Computed values

* In4NPAs2 (Pmm2), Al substituting for In (next to 1 N), 1 in 16: HSE06 (remark: doubtful: it includes the strain energy of another functional's geometry) substitutional energy -1.10 eV
* orthorhombic ordered Cd0.5Hg0.5S (#26), Sb replacing S (site 2 of 2), 1 out of 16: HSE06 computed largest eigenvalue gap in the neighborhood of the Fermi level 0.755 eV, computed occupied-unoccupied gap 0.000 eV
* monoclinic ordered Ga0.5Al0.5P0.5As0.5 (#8): GW (G0W0@r2SCAN) computed band-gap energy 2.13 eV
* orthorhombic ordered PbSe0.5Te0.5 (#31), (100) slab, 11.4-Å-thick slab: r²SCAN ionization potential 4.75 eV
* monoclinic Cu2CdSiTe3S (#7): r²SCAN effective mass of electrons 0.13 m_0
* ScTaGa (P4/nmm): PET-OMat-S (machine-learned potential) volume 19.7 Å³ per atom
* tetragonal SnS (#129), (001) slab, 17.2-Å-thick slab: optB86b-vdW ionization potential 4.42 eV; vs experiment: SnS (Pnma): ionisation energy = 4.71 eV (single crystal, 300 K, XPS)
* tetragonal HfNi2Si2 (#129), Zr replacing Hf, 1 out of 8: WC (remark: doubtful: it includes the strain energy of another functional's geometry) substitutional energy -0.31 eV
* orthorhombic RuAgAuO5 (#44): rev-vdW-DF2 excess enthalpy over a mechanical mixture of I4mm RuAg2O5 and I4mm RuAu2O5 -51.94 meV/atom
* rhombohedral ordered In0.25Ga0.75S (#160), neutral native S interstitial, relative to the pure elements, supercell of 32 atoms: r2SCAN+D3(BJ) energy of formation 1.90 eV
* WMo3S3Se5 (Cm), neutral Mo vacancy (next to 4 S and 2 Se), 24-atom cell, from the pure elements: rVV10 energy of formation 4.95 eV
* cubic TiCu2Ga (#225), (110) slab, 8.4-Å-thick slab: r²SCAN γ_surf 1.77 J/m²
* trigonal NaSrLaF6 (#143), O replacing F (next to 8 F, 1 La, 1 Na and 2 Sr), x_O = 16.7%: PBEsol net spin magnetisation per cell 1 μ_B, max. atomic spin moment ms 0.872 μ_B
* monoclinic AlNbO4, Zr replacing Al, 1 out of 6: GW (G0W0@r2SCAN) computed largest eigenvalue gap in the neighborhood of the Fermi level 3.812 eV, computed occupied-unoccupied gap 1.136 eV
* SrVZnF6 (P312), (11-20) surface, 8.1 Å film: HSE06 ionization potential 4.95 eV
* BaLa2PdO5 (P4/mbm), Fe substituting for Pd, 1 in 4: PBEsol+U net spin magnetisation per cell 4 μ_B, max. atomic spin moment ms 3.639 μ_B
* trigonal Li2IrBr6 (#162): HSE06+D3(BJ) (remark: doubtful) computed band-gap energy 0.26 eV
* Ti4Al (C2/c), Tl substituting for Al, 1 in 6: PET-OMat-S (machine-learned potential) substitutional energy 1.03 eV
* KCrS2 (P-3m1), (10-10) surface, 6.2 Å film: HSE12 (remark: doubtful: it includes the strain energy of another functional's geometry) γ_surf 0.53 J/m²
* Sn2As2Se5 (P-3m1), Cu substituting for Sn, 1 in 8: r2SCAN+rVV10 computed largest eigenvalue gap in the neighborhood of the Fermi level 0.338 eV, computed occupied-unoccupied gap 0.000 eV
* tetragonal IrNi3 (#123), (110) slab, 7.3-Å-thick slab: PBEsol N(E) within ~0.2 eV of EF 1.790 states/eV per atom, near-EF spin polarization -31.52 %, max. atomic spin moment ms 0.663 μ_B
* monoclinic Si2CN4 (#7), Te replacing N (3-fold site), 1 out of 16: WC net spin magnetisation per cell 1 μ_B, max. atomic spin moment ms 0.508 μ_B
* monoclinic ordered W0.5Mo0.5P1.25As0.75 (#8), neutral As-site vacancy (next to 2 Mo, 1 P and 1 W), 36 atoms per supercell: r²SCAN N(E) within ~0.4 eV of EF 0.330 states/eV per atom
* trigonal MgZn5S5Se (#156), Bi replacing Se, 1 out of 4: PBEsol+D3(BJ) (remark: doubtful: it includes the strain energy of another functional's geometry) substitutional energy 3.04 eV